Simulation summary

RPBE gives intergranular diffusion of W along the Σ13 (510)[001] symmetric tilt grain boundary of bcc Mo (remark: the same calculation in r2SCAN missed its lab check; may depend on the cell's width) a minimum activation energy over directions, referenced to bulk diffusion of -1.77 eV and a ΔQ + E_seg for the direction of lowest activation energy, with ΔQ = Qgb − Q_bulk of -1.78 eV.
harmonic transition-state theory on r²SCAN+rVV10//rev-vdW-DF2 gives the reaction CN* → C* + N* on Sc/Si-terminated ScSi(010) (axes c < a < b) (remark: the same calculation in rev-vdW-DF2 missed its lab check on barriers; a lower minimum than the products' lies just after the saddle) a log10(k_rev/s⁻¹) at 300 °C, per site at unit coverages of 4.3.
r²SCAN molecular dynamics predicts that one impact of a neutral 50 eV Ar atom on α-quartz SiO2(0001) with 9.7 geminal silanols per nm² after 9.7 OH per nm² were exchanged for F (perpendicular incidence, path 1.19 Å from F lying 1.3 Å above the top and 1.39 Å from Si lying at the top itself, slab temperature 0 K) (remark: not checked against measurements; one trajectory, not a mean) has a number of bonds of the slab remaining broken among retained atoms, after relaxation of 1 and a new-bond count of the slab between retained atoms, after relaxing of 2.
r²SCAN gives an In atom (bonded to 6 O; 3.58 Å from the defect) at an O vacancy with one H 2.3 Å away (charge -1; as H on metal; the missing O was bonded to 1 In, 1 Ga and 1 Zn; the metals nearest to the vacant site are Ga at 1.6 Å, In at 1.8 Å, Zn at 2.6 Å, Zn at 2.9 Å and Ga at 3.4 Å) in a-In–Ga–Zn–O with cation ratio In:Ga:Zn = 2:1:1 (remark: such values missed their lab check, which had only other elements; a learned potential made the glass; metals trap two of the electrons, and in HSE06 such forms are almost never as stable as charge +1) a ¹¹⁵In quadrupole coupling C_Q (eQV_zz/h) of -133 MHz and an asymmetry parameter η of the electric field gradient tensor of 0.87.
HSE06 ΔSCF on r²SCAN+rVV10 geometries predicts that a C atom (bonded to 2 H, O and C) of intact adsorbed EtOH on clean (1-102) face of Al2O3 in the alpha phase (surface concentration Γ = 0.82 nm⁻²) has an EB(C 1s) (adsorbate-free surface E_vac = 0, calibrated to one experimental line) of 292.42 eV.
HSE06 gives Ta at the Hf position in hafnium zirconate [Pc, No. 7] (polar orthorhombic phase, Hf and Zr in alternate (001) planes, charge 0, spin 1/2, about C1 symmetry, nucleus: Zr with 7 O at 2.04 to 2.26 Å, 3.92 Å from the atom with the most spin) (remark: not checked against measurements) an e²qQ/h (⁹¹Zr) of 17.1 MHz and a ηQ of 0.68.
HSE06 gives W at the Zr position in baddeleyite (zirconium(IV) oxide) (charge +1, spin 1/2, about C1 symmetry, nucleus: W with 7 O at 1.91 to 2.24 Å, part of the defect and with the most spin) an integrated spin magnetization in the atom's Voronoi volume of 0.760 electrons, a site-projected net spin of s character (PAW sphere) of 0.042 electrons, an integrated p spin density inside the atomic PAW sphere of 0.003 electrons and a Nd↑ − Nd↓ in the atom's PAW sphere of 0.737 electrons.
RPBE on rescaled r²SCAN geometries predicts that an unsupported (001) film with a thickness of 2.95 nm, made of niobium monoarsenide [I41md, No. 109] (20-atomic-layer slab, asymmetric termination, ordered N adsorption on the Nb-terminated top side at a coverage of 8.3 × 10¹⁴ atoms/cm²) (remark: not checked against measurements) has a [E(slab + n N) − E(slab) − (n/2) E(N2)]/n without ZPE of -0.43 eV.
HSE06 gives an O vacancy holding one H in amorphous Sn-Zn oxide (Sn:Zn = 1:1) (Fermi level at the conduction band minimum, against ½O2 and ½H2) (remark: a learned potential made the glass; not checked against measurements) a standard deviation of the defect formation energy across sites (q = +1) of 0.53 eV.
HSE06 predicts that Mg at the Si position complexed with Mg at the Si position in 4H-carborundum [P63mc, No. 186] (4H polytype, charge -1, spin 3/2, on the hexagonal site of Si and the quasi-cubic site of Si, about C1 symmetry, nucleus: C with 3 Si at 1.82 to 1.84 Å and 1 Mg at 2.09 Å, 3.24 Å from the atom with the most spin) has a ¹³C Fermi contact term a of 8.96 MHz, an axial component b of the carbon-13 hyperfine tensor (A∥ = a + 2b) of 3.69 MHz, an integrated spin magnetization in the atom's Voronoi volume of 0.122 electrons, a site-projected net spin of s character (PAW sphere) of 0.006 electrons and an integrated p spin density inside the atomic PAW sphere of 0.068 electrons.
DD-r²SCAN predicts that Sn at the Zn position complexed with the H interstitial in wurtzite zinc monoxide (spin state with total moment 0 μB for defect charge +3 and 1 μB for defect charge +2, metastable form of the defect at charge +3) (remark: one charge is never the lowest (negative U); the pair isn't bound at some charges; one vibration describes it poorly; such barriers missed their lab check, and real ones can be far lower) has a classical barrier to hole trapping by the defect in charge state +2, from configuration-coordinate curves of 0.01 eV.
LAK + Landauer transport predicts that Mg impurity at the Σ19 (331)/[1-10] symmetric tilt boundary of fcc Al (substitutional at Al site, 2.88 solute atoms/nm²) (remark: the same calculation in r2SCAN missed its lab check on pure metals' clean boundaries; may not be converged) has a segregation-induced change in GB specific resistance of 0.059 fΩ m², an AR of 0.441 fΩ m², a R̄ of 37.2 % and a ballistic Landauer conductance per unit area of 0.8446 ×10¹⁵ S/m².
optB86b-vdW on r²SCAN geometries predicts that Be migration by the vacancy mechanism in TiB2 [P6/mmm] (on Ti's site, paired with a vacancy of Ti) (remark: not checked against measurements; activation energies built on it missed their lab check) has a migration energy in the (001) plane of 4.72 eV, an upper bound on the migration barrier for three-dimensional diffusion of 8.53 eV and a highest saddle-point energy for solute jumps, relative to the most stable solute–vacancy pair of 4.72 eV.
RPBE//r²SCAN+rVV10 predicts that the reaction O-H* + NiCp2 → O-Ni(C5H5)* + CpH (first ligand exchange) on hydroxylated monoclinic HfO2(-111) with 2.3×10¹⁴ cm⁻² terminal and 2.3×10¹⁴ cm⁻² bridging OH groups (periodic surface cell, 1.31 nm²) (remark: not checked against measurements; a structure isn't fully relaxed) has an E_rxn (separated products vs. separated reactants) of 0.76 eV and a ΔE_des of the gaseous product of -0.20 eV.
ωB97M-V/SMD//B3LYP-D4 gives aqueous acid attack by H3O⁺ on cluster-modeled MoO3 (MoO2(OH)-OMoO2OH) with hydrolytic Mo-O bond rupture (1 additional explicit water molecule(s), etchant 1 mol/L, hydrolysis pathway) (remark: this method missed its lab check; in ωB97M-V/SMD it lies below a neighboring minimum, so is no barrier from that side; includes the metal's uptake of water; the metal may hold too few waters; with so few waters the separated reactants lie too high, so the etchant seems too reactive; forms with a further bridge, which can be much lower, were left out) a Gibbs free energy of the TS relative to separated reactants, Mo-O cleavage with H transfer, at 25 °C of 52.8 kJ/mol.
optB88-vdW//rev-vdW-DF2 gives CH3 adsorbed on Si-terminated tetragonal MoSi2(112) precovered with 3.6 (Cp) per nm² (cell cross-section 1.65 nm^2) (remark: the same calculation in rev-vdW-DF2 missed its lab check on clean surfaces; the search may have missed a lower arrangement of the layer) a surface binding energy of the adsorbate, Eb (negative if bound) of -2.32 eV.
ωB97M-V//r²SCAN+rVV10 predicts that the reaction H* + H* → H2(g) (recombinative desorption; both atoms leave one Si atom) with both atoms from the first of two neighbouring top atoms that aren't dimerised (SiH-H and SiH-H) on H-covered Si(001)-2×1, strained by +3.0% in its plane (2.51 nm² cell) (remark: r2SCAN+rVV10 missed its lab check on barriers; the saddle may be that of another motion) has a kinetic barrier, largest minimum-to-TS energy rise of 2.07 eV and a reverse reaction barrier, largest minimum-to-saddle-point rise of 0.03 eV.
optB88-vdW//rev-vdW-DF2 predicts that TaF5 on the Si-terminated (10-12) surface of TaSi2 precovered with 7.9 Cl/nm² (cell cross-section 1.53 nm^2) (remark: the same calculation in rev-vdW-DF2 missed its lab check on clean surfaces; the surface itself rearranges; the layer rearranges into a lower form than its reference; may include a further rebuilding of the surface; it binds differently on the clean surface) has an adsorption energy difference from the bare surface (positive if weaker) of 0.27 eV.
HSE06 ΔSCF gives a Si atom (bonded to 4 Si at 2.31 to 2.35 Å; 4.0 Å from the defect's centre; 4.2 Å into the Si from the interface) at a Si vacancy (charge 0; 0.9 Å into the Si from the interface) in a stack of SiO2-covered Si(111) (remark: atoms' shifts narrowly missed their lab check; one small model of the interface; the frozen core made Si's shifts 12% too large in test molecules) an EB(Si 2p, with defect) − EB(Si 2p, same atom without defect) of -0.17 eV.
r²SCAN predicts that antipolar orthorhombic (Pbca) HfO2 co-doped with 6.25 cat.% La and 6.25 cat.% Ta (Hf28La2Ta2O64 SQS supercell, one configuration, matched to the polar phase's (001) plane at +2% biaxial strain, own lowest-energy orientation) (remark: not checked against measurements) has a shortest pseudocubic lattice parameter of 4.965 angstrom, a middle pseudocubic lattice parameter of 5.171 angstrom and a maximum pseudocubic lattice parameter of 5.379 angstrom.
rev-vdW-DF2 gives Hf(MeCp)2(NH) adsorbed on Hf/N-terminated HfN(100) (remark: an adsorbate's ring lies on the surface, and has nearly left its metal) a net charge of the adsorbed species by Bader analysis of -1.09 e, a work function change upon adsorption at one adsorbate per 1.54 nm² of -0.12 eV and an ω_max of the adsorbate (harmonic) of 3416 cm-1.
harmonic transition-state theory on optB88-vdW//rev-vdW-DF2 predicts that Al(CH3)2Cl(ads) → Al(CH3)2(ads) + Cl(ads) on RuAl(110) with mixed Al/Ru termination (remark: the same calculation in rev-vdW-DF2 missed its lab check on barriers; it probably has a faster way to split; no saddle, as the path falls straight to the products) has a log10 k_fwd (s⁻¹) at 200 °C of 12.5, a log10 k_fwd (s⁻¹) at 300 °C of 12.4, a log10 k_fwd (s⁻¹) at 400 °C of 12.4, a log10(k_rev/s⁻¹) at 300 °C, per site at unit coverages of 11.9 and a common logarithm of the reaction probability per molecule striking the surface from the gas at 300 °C of 0.0.
DD-r²SCAN predicts that Zn at the Al position complexed with a vacancy on the Al sublattice in wurtzite aluminium nitride [P63mc, No. 186] (M_tot = 2 μ_B at q = 0, M_tot = 3 μ_B at q = -1) (remark: the spin is unsure; may be a broken-symmetry spin state; other motions may carry the capture; the carrier changes its orbital on the way; such barriers missed their lab check, and real ones can be far lower) has a hole capture barrier from Marcus theory (initial charge state -1) of 0.89 eV.
LAK on r²SCAN geometries gives an O atom (bonded to 3 In and 1 Ga; 3.92 Å from the defect) at an O vacancy with one H 4.1 Å away (charge -1; as H on metal; the missing O was bonded to 3 In and 1 Ga; the metals nearest to the vacant site are In at 1.6 Å, In at 1.7 Å, In at 2.5 Å, In at 3.3 Å and In at 3.4 Å) in amorphous In-Ga-Zn oxide (In:Ga:Zn = 4:1:1) (remark: such values missed their lab check; a learned potential made the glass; it may ionize in a larger cell; metals trap two of the electrons, and in HSE06 such forms are almost never as stable as charge +1) a C_Q(¹⁷O) of 3.54 MHz.